Simulation summary

Crystal, Symmetry, Theory, Mean Pd-site bond distance (CN = 8) [Å]
PdCo2NiSi8, C2/m, r2SCAN meta-GGA, 2.457